Calculated properties

Task: estimate the r2SCAN result for Zr<sub>6</sub>SiBi<sub>2</sub> [P-62m].
Answer: energy width ΔE of the hyperbolic window 0.00 eV and mean ε2 over 800–2500 nm (interband only, no Drude term) 34

Q: What does r2SCAN give for CaZrP (calcium zirconium phosphide) [P4/nmm]?
A: The energy width ΔE of the hyperbolic window is 0.31 eV and the mean ε2 over 800–2500 nm (interband only, no Drude term) is 10.

Task: estimate the r2SCAN result for intermetallic BaPt<sub>5</sub>Sn<sub>3</sub> [Cmcm].
Answer: energy width ΔE of the hyperbolic window 0.00 eV and mean ε2 over 800–2500 nm (interband only, no Drude term) 39

Task: estimate the r2SCAN result for intermetallic BaAu<sub>3</sub>Ga [P4/nmm].
Answer: energy width ΔE of the hyperbolic window 0.00 eV and mean ε2 over 800–2500 nm (interband only, no Drude term) 33

Q: What does r2SCAN give for intermetallic Y<sub>3</sub>Ga<sub>8</sub>Al<sub>3</sub> [Immm]?
A: The energy width ΔE of the hyperbolic window is 0.00 eV and the mean ε2 over 800–2500 nm (interband only, no Drude term) is 65.

Q: What does r2SCAN give for Ca2RuInN [P4/mmm]?
A: The energy width ΔE of the hyperbolic window is 0.16 eV and the mean ε2 over 800–2500 nm (interband only, no Drude term) is 37.

Q: What does r2SCAN give for intermetallic La<sub>2</sub>Pd<sub>3</sub>Zn<sub>4</sub>Al [P-4m2]?
A: The energy width ΔE of the hyperbolic window is 0.00 eV and the mean ε2 over 800–2500 nm (interband only, no Drude term) is 44.

Q: What does r2SCAN give for Ni<sub>12</sub>InSb<sub>3</sub> (nickel indium antimonide) [P4/mmm]?
A: The energy width ΔE of the hyperbolic window is 0.00 eV and the mean ε2 over 800–2500 nm (interband only, no Drude term) is 51.

Task: estimate the r2SCAN result for intermetallic MgRu<sub>2</sub>Sn<sub>2</sub> [P4/mbm].
Answer: energy width ΔE of the hyperbolic window 0.00 eV and mean ε2 over 800–2500 nm (interband only, no Drude term) 23

Q: What does r2SCAN give for intermetallic La<sub>2</sub>AgAl [P4/mmm]?
A: The energy width ΔE of the hyperbolic window is 0.00 eV and the mean ε2 over 800–2500 nm (interband only, no Drude term) is 34.

Q: What does r2SCAN give for intermetallic Ti<sub>2</sub>RhZn [P4/mmm]?
A: The energy width ΔE of the hyperbolic window is 0.00 eV and the mean ε2 over 800–2500 nm (interband only, no Drude term) is 34.

Task: estimate the r2SCAN result for Y<sub>3</sub>Rh<sub>5</sub>Si<sub>2</sub> (yttrium rhodium silicide) [P4/mbm].
Answer: energy width ΔE of the hyperbolic window 0.00 eV and mean ε2 over 800–2500 nm (interband only, no Drude term) 35

Q: What does r2SCAN give for intermetallic ScNiSn<sub>3</sub> [Cmmm]?
A: The energy width ΔE of the hyperbolic window is 0.00 eV and the mean ε2 over 800–2500 nm (interband only, no Drude term) is 31.

Task: estimate the r2SCAN result for Pd<sub>7</sub>Ge<sub>2</sub>Bi [I4/mmm].
Answer: energy width ΔE of the hyperbolic window 0.00 eV and mean ε2 over 800–2500 nm (interband only, no Drude term) 35

Q: What does r2SCAN give for Pd<sub>5</sub>GeSb [P4/mmm]?
A: The energy width ΔE of the hyperbolic window is 0.00 eV and the mean ε2 over 800–2500 nm (interband only, no Drude term) is 43.

Task: estimate the r2SCAN result for Ca5MgAg6 [Immm].
Answer: energy width ΔE of the hyperbolic window 0.00 eV and mean ε2 over 800–2500 nm (interband only, no Drude term) 26

Task: estimate the r2SCAN result for La3Cu2In7 [R-3m].
Answer: energy width ΔE of the hyperbolic window 0.00 eV and mean ε2 over 800–2500 nm (interband only, no Drude term) 39

Q: What does r2SCAN give for intermetallic Sr<sub>2</sub>Pd<sub>3</sub>AgSn<sub>4</sub> [P-4m2]?
A: The energy width ΔE of the hyperbolic window is 0.00 eV and the mean ε2 over 800–2500 nm (interband only, no Drude term) is 31.

Q: What does r2SCAN give for intermetallic Ba<sub>3</sub>Cu<sub>4</sub>Al<sub>2</sub> [C2/m]?
A: The energy width ΔE of the hyperbolic window is 0.00 eV and the mean ε2 over 800–2500 nm (interband only, no Drude term) is 33.

Task: estimate the r2SCAN result for intermetallic Pd<sub>2</sub>CuZn<sub>6</sub> [P6/mmm].
Answer: energy width ΔE of the hyperbolic window 0.00 eV and mean ε2 over 800–2500 nm (interband only, no Drude term) 24

Task: estimate the r2SCAN result for intermetallic Ca<sub>2</sub>Au<sub>4</sub>Zn<sub>3</sub> [Cmce].
Answer: energy width ΔE of the hyperbolic window 0.00 eV and mean ε2 over 800–2500 nm (interband only, no Drude term) 56

Q: What does r2SCAN+rVV10 give for intermetallic Sn<sub>4</sub>Bi [P2<sub>1</sub>/c]?
A: The energy width ΔE of the hyperbolic window is 0.00 eV and the mean ε2 over 800–2500 nm (interband only, no Drude term) is 100.

Task: estimate the r2SCAN result for Mg2RhAg2 [Cmmm].
Answer: energy width ΔE of the hyperbolic window 0.00 eV and mean ε2 over 800–2500 nm (interband only, no Drude term) 33

Q: What does r2SCAN give for intermetallic Sr<sub>2</sub>PdCu [P2<sub>1</sub>/m]?
A: The energy width ΔE of the hyperbolic window is 0.00 eV and the mean ε2 over 800–2500 nm (interband only, no Drude term) is 16.

Task: estimate the r2SCAN result for intermetallic Ba<sub>2</sub>Pd<sub>3</sub>AgIn<sub>4</sub> [P-4m2].
Answer: energy width ΔE of the hyperbolic window 0.00 eV and mean ε2 over 800–2500 nm (interband only, no Drude term) 35

Q: What does r2SCAN+rVV10 give for Sn<sub>2</sub>BiSb<sub>2</sub> (tin bismuth antimonide) [R-3m]?
A: The energy width ΔE of the hyperbolic window is 0.00 eV and the mean ε2 over 800–2500 nm (interband only, no Drude term) is 100.

Q: What does r2SCAN give for intermetallic Ca<sub>2</sub>La<sub>2</sub>Pt<sub>3</sub> [R-3m]?
A: The energy width ΔE of the hyperbolic window is 0.00 eV and the mean ε2 over 800–2500 nm (interband only, no Drude term) is 26.

Q: What does r2SCAN give for Hf3Pt2CuZn3 [P-62m]?
A: The energy width ΔE of the hyperbolic window is 0.00 eV and the mean ε2 over 800–2500 nm (interband only, no Drude term) is 31.

Q: What does r2SCAN give for Ca5MgAg4 [P4/mmm]?
A: The energy width ΔE of the hyperbolic window is 0.00 eV and the mean ε2 over 800–2500 nm (interband only, no Drude term) is 7.9.

Task: estimate the r2SCAN result for Ni<sub>2</sub>InGe (nickel indium germanide) [P2<sub>1</sub>/m].
Answer: energy width ΔE of the hyperbolic window 0.00 eV and mean ε2 over 800–2500 nm (interband only, no Drude term) 27

Q: What does r2SCAN give for intermetallic La<sub>4</sub>PtAl [P2<sub>1</sub>/m]?
A: The energy width ΔE of the hyperbolic window is 0.00 eV and the mean ε2 over 800–2500 nm (interband only, no Drude term) is 47.

Task: estimate the r2SCAN result for intermetallic ZrCu<sub>3</sub>Ga [P2<sub>1</sub>/m].
Answer: energy width ΔE of the hyperbolic window 0.00 eV and mean ε2 over 800–2500 nm (interband only, no Drude term) 43